Bi3Sb2AsSe3Te6, 2D sheet
functional: rVV10
remark: doubtful: it includes the strain energy of another functional's geometry
mixing energy relative to isostructural BiSbSeTe2 and BiAsSeTe2 sheets: 8.375 meV per atom

InAl2Sb3 in P3m1, No. 156, neutral In_i center, calculated in a cell of 36 atoms
functional: PBEsol
largest host-atom relaxation distance: 0.320 Å

In2NP in R3m, No. 160, neutral H_i center, calculated in a cell of 28 atoms
functional: LAK
N(E) within ~0.4 eV of EF: 0.071 states/eV per atom

HfZr5Au2Ag(100) surface in Fmm2, No. 42, 6.9 Å thick film
functional: LDA
remark: doubtful: it includes the strain energy of another functional's geometry
surface energy σ: 2.12 J/m2

Ta2Nb13C6N9 in P1, No. 1, pair arrangement: intermediate
functional: PBE
N(E) within ~0.4 eV of EF: 0.451 states/eV per atom
pair interaction energy (negative = attractive): 0.015 eV

hexagonal Na3P in P63/mmc, (0001) surface, 13.2 Å film
functional: PBEsol
average nearest-neighbour interatomic distance: 2.878 Å
height difference between the highest and lowest nuclei in the film: 11.61 Å
minimum interatomic distance: 2.844 Å

Ti2Mo2C3 in R3m, No. 160, neutral Vac_Ti center (site 2 of 2), supercell size: 28 atoms, reference: pure elements
functional: PBEsol
formation enthalpy: 3.86 eV

In2Al3As5 in I-4m2, (100) surface, 4.1 Å film
functional: PBEsol
ionisation energy: 5.31 eV

α-GeTe in R3m, (11-20) surface, 8.4 Å film
functional: LDA
ionisation energy: 5.10 eV

Na3BiO4 in P2/c, No. 13, neutral Vac_Bi center, supercell size: 32 atoms, reference: pure elements
functional: r2SCAN
remark: doubtful
formation enthalpy: 9.94 eV

chalcopyrite ZnSnAs2 in I-42d, (110) surface, 4.1 Å film
functional: PW91
remark: doubtful: it includes the strain energy of another functional's geometry
surface energy σ: 0.45 J/m2

ferroelectric orthorhombic ZrO2(100) surface, 7.9 Å thick film
functional: PBEsol
surface energy σ: 1.37 J/m2
experimental value: ZrO2 (amorphous): mean surface energy 0.7 J/m² (surface enthalpy, derived from calorimetric data)